First-principles data

G0W0@ωB97X-D3(BJ)//ωB97X-D3(BJ) gives gaseous SnF3(OH) (name: trifluoro(hydroxo)tin) an ionisation energy of occupied level 1, counted from the highest, degenerate levels grouped of 13.5 eV.
r2SCAN ΔSCF on HSE06 geometries gives a Si atom (bonded to 1 H at 1.51 Å, 1 O at 1.66 Å and 2 Si at 2.32 to 2.35 Å; bonded to the added H; 1.1 Å into the Si from the interface) at a regular Si-Si bond with added 2 H (charge +2; 0.6 Å into the Si from the interface) in a stack of Si₄O₅N₂/Si(001) (remark: atoms' shifts narrowly missed their lab check; one small model of the interface; the frozen core made Si's shifts 12% too large in test molecules) a Si 2p core-level shift relative to the mean binding energy inside defect-free Si of 2.02 eV.
RPBE//rev-vdW-DF2 predicts that the reaction AlI3* → AlI2* + I* on Al-terminated θ-CuAl2(001) precovered with 15.7 Al per nm² (periodic surface cell of 1.46 square nanometres) (remark: the clean surface's value is doubtful) has a transition-state destabilisation relative to the clean surface, both energies referenced to the gas (positive = less stable) of 0.13 eV.
rev-vdW-DF2 gives adsorbed Ir atom on the Si-terminated (011) surface of IrSi (cell axes b < a < c) carrying 16.5 preadsorbed Si per nm² (periodic surface cell of 1.57 square nanometres) (remark: this method missed its lab check on clean surfaces; the surface itself rearranges) an E_form relative to bulk Ir of -1.18 eV and an adsorption energy penalty vs. the clean surface (positive = weaker binding) of -2.38 eV.
optB88-vdW//rev-vdW-DF2 gives CH₃CH₂I on acac-precovered Ru(0001) (2.5 acac/nm²) (1.59 nm² cell, acac: acetylacetonate) (remark: the same calculation in rev-vdW-DF2 missed its lab check on clean surfaces) an adsorbate binding energy (negative = attractive) of -1.52 eV.
r2SCAN+rVV10 gives an F atom (bonded to Si, and to Hf of the surface) of intact adsorbed SiF2 on amorphous HfO₂ with a surface OH density of 6.7 nm⁻² (surface concentration Γ = 0.84 nm⁻²) (remark: one small patch, and a learned potential made the glass) a F–Si bond length of 1.72 Å, a fluorine–hafnium bond distance to the surface of 2.45 Å and a vertical position with respect to the top non-H surface atom prior to adsorption of 0.7 Å.
HSE06 hybrid DFT gives a Si vacancy near the interface of a HfO₂/SiO₂ stack on Si(001) (3.0 Å deep in Si, interface 1, top SiO₂/Si(001) interface) (remark: one site in one model; a nearby site is lower; a lower state of another sort isn't counted; this method missed its lab check) a thermodynamic transition level ε(+1/0) relative to the Si valence band maximum of 0.10 eV, a thermodynamic transition level ε(0/-1) relative to the Si valence band maximum of 0.62 eV and a thermodynamic transition level ε(-1/-2) relative to the Si valence band maximum of 0.95 eV.
r2SCAN+rVV10//rev-vdW-DF2 gives the bond-breaking step Ir(CH₂CHCH₂)₃* → Ir(CH₂CHCH₂)₂(CH₂CCH₂)* + H* on oxygen-precovered iridium (211), 7.7 O nm⁻² (periodic surface cell of 1.82 square nanometres) (remark: the same calculation in rev-vdW-DF2 missed its lab check on clean surfaces' barriers) an energy barrier for the surface reaction from the adsorbed initial state of 0.46 eV and a transition-state energy referenced to the vapor-phase reactant of -2.17 eV.
PBEsol ΔSCF on r2SCAN+rVV10 geometries gives a C atom (bonded to N and 3 C; C-N 1.46 Å, C-C 1.53 to 1.54 Å) of intact adsorbed Mo(NtBu)2(NMe2)2 on amorphous Al₂O₃ with a surface OH density of 7.2 nm⁻² (surface concentration Γ = 0.45 nm⁻²) (remark: not checked against measurements; one small patch, and a learned potential made the glass; the surface is metastable, as it has a lower form; at best metastable, as a reacted form is lower; a bond of the surface opens) a core-level C 1s binding-energy shift (relative to C bonded to N and 3 C in gaseous Mo(NtBu)2(NMe2)2) of 0.29 eV.
r2SCAN+rVV10 gives a shorted metal-ferroelectric-metal structure of Pca2_1 Hf₀.₅Zr₀.₅O₂(001) with Ti-terminated TiN(111) as top and bottom electrodes (8 cation planes thick, ordered alloy, rock-salt TiN strained to fit the film, abrupt single-domain model, polarization counted from cubic fluorite, polarized from bottom to top, with one added H atom between cation planes 3 and 4 from the bottom, one per 79 Å², neutral cell, planes counted from the interface that the polarization points away from) (remark: not checked against measurements; the film became distorted at an interface) an out-of-plane polar cation–anion displacement in cation layer 2 of 0.20 Å, an out-of-plane polar cation–anion displacement in cation layer 3 of 0.24 Å, an out-of-plane polar cation–anion displacement in cation layer 4 of 0.30 Å, an out-of-plane polar cation–anion displacement in cation layer 5 of 0.29 Å, an out-of-plane polar cation–anion displacement in cation layer 6 of 0.29 Å and an out-of-plane polar cation–anion displacement in cation layer 7 of 0.20 Å.
r2SCAN ΔSCF on r2SCAN+rVV10 geometries predicts that a Cl atom (bonded to Zr, and to Co of the surface; one of 2 alike) of intact adsorbed ZrCl4 on adsorbate-free Co(0001) (surface concentration Γ = 1.19 nm⁻²) (remark: not checked against measurements) has a Cl 2p3/2 BE shift (after adding the work function of the surface without adsorbates, reference: Cl attached to Zr in ZrCl₄ vapor) of -2.51 eV, a Cl 2p3/2 BE shift, initial-state part (adsorbate-free surface WF added, reference: Cl bonded to Zr in gas-phase ZrCl₄) of -0.06 eV and an electronic relaxation part of the work-function-corrected chlorine 2p3/2 XPS shift vs. Cl attached to Zr in ZrCl₄ vapour (Φ of the adsorbate-free surface added) of -2.45 eV.
DD-PBE0 gives interstitial H in non-crystalline In-Mg oxide of metal ratio In:Mg = 5:1 (mean over samples) (remark: a learned potential made the glass; the activation energy is too high, to judge by measurements on In-Ga-Zn oxides) a migration energy for long-range transport measured from the global-minimum site, charge state +1 of 1.31 eV.
r2SCAN with a full core hole gives an O atom (neighbours Zn at 1.94 Å (which has 4 O), Zn at 1.95 Å (4 O), Zn at 2.02 Å (4 O), In at 2.23 Å (6 O); 3.99 Å from the defect) at an O vacancy (charge 0; the missing O was bonded to 2 In and 2 Zn; nearest metals In at 1.2 Å, Zn at 2.0 Å, In at 2.5 Å, Zn at 2.7 Å and Zn at 3.6 Å) in amorphous In-Zn oxide (In:Zn = 1:5) (1 eV broadening, energy scale calibrated to ZnO's measured peak) (remark: not checked against measurements; a learned potential made the glass) an O K-edge XAS peak cross-section (1st of 3 peaks) of 0.96 Mb, a X-ray absorption cross-section σ at the 2nd of 3 O K-edge peaks of 1.02 Mb and an absolute height of the 3rd of 3 oxygen K-edge absorption peaks of 0.40 Mb.
RPBE//r2SCAN+rVV10 gives the reaction GaCl(g) + NH2* → NH(GaHCl)* (insertion in a surface bond) at a surface Al atom on otherwise H-covered AlN(0001) (H on three top atoms in four, a neighbouring Al bears H, 1.00 nm² cell) (remark: not checked against measurements; a lower path may exist; other bonds change too; the surface rearranged as it relaxed) a reverse reaction barrier of 1.82 eV.
DD-r2SCAN gives a N-on-B antisite defect (N_{B}) in boron nitride (BN) in No. 216 (net magnetization 1 μB (q = -1), 0 μB (q = -2), metastable geometry for q = -2) a double acceptor level (-/2-) above E_v of 5.86 eV and a double acceptor level (-/2-) below E_c of 0.82 eV.
HSE06 ΔSCF on r2SCAN+rVV10 geometries gives a surface Y atom (bonded to 5 O, and to S of the adsorbate; 1.4 Å below the adsorbate-free surface's top heavy atom; one of 3 alike) beside reacted EtSH (split into C2H5S (on Y) and H (on O)) on fluorinated (111)-oriented bixbyite Y₂O₃ surface with 3.1 μ-F per nm² (surface concentration Γ = 0.52 nm⁻²) (remark: its lab check passed, but had no case like this; other products may be lower; less sure for a transition metal in a compound) a XPS chemical shift of Y 3d5/2 from the substrate component of 0.36 eV.